First-principles data

We ran HSE06 hybrid DFT on CdLaAg2 (space group R-3m) and found that its bulk modulus is 56 GPa. We ran SevenNet-l3i5 (machine-learned potential) on trigonal YGa₄ScN₆ (space group P3m1, No. 156) (remark: doubtful: the cell is unstable against strain in DFT) and found that its bulk modulus is 154 GPa. When tetragonal B₇N₄P₃ (space group I-4m2, No. 119) is calculated with GGA-PBEsol, the bulk modulus is 255 GPa. We ran rVV10 on CrAsS4 (space group C2/m) and found that its bulk modulus is 45 GPa. We ran GGA-PBEsol on tetragonal Cu₈Co (space group I4/mmm, No. 139) and found that its bulk modulus is 173 GPa. When tetragonal MnGaAl (space group P4₂/mmc, No. 131) is calculated with GGA-PBEsol, the bulk modulus is 114 GPa. When tetragonal YAg₂Zn₂ (space group I4/mmm, No. 139) is calculated with SG4, the bulk modulus is 90 GPa. We ran GGA-PBEsol on rhombohedral LiInSn₂O₆ (space group R3, No. 146) and found that its bulk modulus is 144 GPa.